Simulation summary

Nb3N5 (Cmcm) (+3.6% uniaxial strain along [100]) was studied in DFT (PBE), where its a equals 4.027 Å, its length of lattice vector b equals 10.17 Å, its lattice parameter c equals 10.24 Å, its volumetric mass density equals 5.527 g/cm^3, its average nearest-neighbor distance equals 2.009 Å and its shortest N nearest-neighbour distance equals 1.930 Å.